Simulation summary

Crystal & Space group & Case & Functional & Remark & Substitution energy [eV] \\
\hline
wurtzite BeO & P6$_{3}$mc, no. 186 & Sb at the Be position (Sb$_{\mathrm{Be}}$), 1 in every 24 substituted & LAK & doubtful: it includes the strain energy of another functional's geometry & 12.40 \\
Nb$_{3}$GaC & Cmcm, no. 63 & Hf at the Nb position (Hf$_{\mathrm{Nb}}$) (14-fold site), 1 in every 18 substituted & r2SCAN+rVV10+SOC & doubtful: it includes the strain energy of another functional's geometry & -0.28 \\
sodalite-type Ca$_{4}$Al$_{6}$O$_{13}$ & - & Cu at the Al position (Cu$_{\mathrm{Al}}$), 1 in every 12 substituted & DFT (LDA) & doubtful: it includes the strain energy of another functional's geometry & 7.31 \\
Al6C3N2 & R-3m & Fe substituting for Al (next to 3 C), 1 in 24 & PET-OMat-S (machine-learned potential) & - & 1.74 \\
CdHg2SeTe2 & C2 & In substituting for Cd, 1 in 4 & OFR2 & doubtful: it includes the strain energy of another functional's geometry & 0.44 \\
BaGa$_{2}$O$_{4}$ & Cc, no. 9 & Sn at the Ga position (Sn$_{\mathrm{Ga}}$) (site 1 of 2), 1 in every 8 substituted & DFT-PBEsol & - & 1.87 \\
In4SSe2Te3 & Cm & Sb substituting for Te (site 1 of 3), 1 in 9 & rVV10 & - & 0.84 \\
Ga3N2P & Imm2 & Si substituting for P, 1 in 5 & DFT-PBEsol & - & 1.80 \\
Mo4GaSe8 & I-4m2 & S substituting for Se (3-fold site), 1 in 16 & SevenNet-l3i5 (machine-learned potential) & - & -0.42 \\
Ag$_{2}$Cu$_{3}$Al$_{8}$ & Cmmm, no. 65 & Pt at the Ag position (Pt$_{\mathrm{Ag}}$), 1 in every 4 substituted & MACE-MPA-0 (machine-learned potential) & - & -2.83 \\
Ca$_{3}$NSb & P6$_{3}$/mmc, no. 194 & Si at the Sb position (Si$_{\mathrm{Sb}}$), 1 in every 6 substituted & DFT-PBEsol & - & 2.47 \\
Sc3Rh & Pnma & Ti substituting for Sc (12-fold site), 1 in 24 & DFT-r2SCAN & - & 0.56 \\
Cu2HgSnSSe3 & Cm & Bi replacing Se (site 1 of 2), 1/12 substitution & DFT (LDA) & doubtful: it includes the strain energy of another functional's geometry & 1.29 \\
BaSrAg$_{2}$Te$_{2}$F$_{2}$ & P4mm, no. 99 & Ca at the Sr position (Ca$_{\mathrm{Sr}}$), 1 in every 4 substituted & DFT-HSE06 & doubtful: it includes the strain energy of another functional's geometry & 0.44 \\
ScTe & P63/mmc & Na substituting for Sc, 1 in 16 & BEEF-vdW & doubtful: it includes the strain energy of another functional's geometry & -0.16 \\
LiTaO$_{3}$ & Cmcm, no. 63 & Br at the O position (Br$_{\mathrm{O}}$) (next to 2 Li and 1 Ta), 1 in every 18 substituted & SevenNet-l3i5 (machine-learned potential) & - & 3.07 \\
hexagonal HfB$_{2}$ & - & Mn at the Hf position (Mn$_{\mathrm{Hf}}$), 1 in every 8 substituted & OFR2 & doubtful: it includes the strain energy of another functional's geometry & 3.15 \\
Ga$_{5}$N$_{2}$As$_{2}$Sb & R3m, no. 160 & Si at the As position (Si$_{\mathrm{As}}$) (site 1 of 2), 1 in every 8 substituted & MS1 & doubtful: it includes the strain energy of another functional's geometry & 1.19 \\
CaHfGeO$_{5}$ & C2/c, no. 15 & F at the O position (F$_{\mathrm{O}}$) (site 1 of 3), 1 in every 20 substituted & DFT-HSE06 & - & 1.39 \\
Sc4In2AlN7 & C2/m & Pb substituting for Sc (site 2 of 2), 1 in 8 & SevenNet-l3i5+D3(BJ) (machine-learned potential) & - & 6.94 \\
Ta$_{2}$Ni$_{3}$Zn & P6$_{3}$/mmc, no. 194 & W at the Ta position (W$_{\mathrm{Ta}}$), 1 in every 12 substituted & DFT-PBEsol & - & 0.59 \\
TiSi$_{2}$ & P3$_{2}$12, no. 153 & Ir at the Ti position (Ir$_{\mathrm{Ti}}$), 1 in every 9 substituted & DFT-HSE06 & - & 0.10 \\
RbTlIn2Cl4 & P2/m & Cs substituting for Rb, 1 in 4 & DFT-r2SCAN & doubtful: the cells may differ in a second way, such as a distortion that only some of them made, so their differences needn't come from the stated change & -0.13 \\
Ti$_{7}$As$_{2}$S$_{2}$ & Imm2, no. 44 & O at the S position (O$_{\mathrm{S}}$), 1 in every 6 substituted & MACE-MPA-0 (machine-learned potential) & - & -0.54 \\